Simulation summary

At the rigid-ion Morse (force field) level, ZrTiO4 in P-421m (+1% uniaxial strain along [001]) shows a volume per atom of 11.7 Å^3/atom. According to HSE06, Mn2Al2Si in P-3m1 (remark: doubtful) has a polycrystalline shear modulus in the Voigt-Reuss-Hill approximation of 38.97 GPa, an isotropic Young's modulus in the Voigt–Reuss–Hill (VRH) scheme of 98.93 GPa, a C$_{11}$ of 143.0 GPa, a C$_{12}$ of 69.33 GPa, a C$_{13}$ of 9.20 GPa and a C$_{33}$ of 182.6 GPa.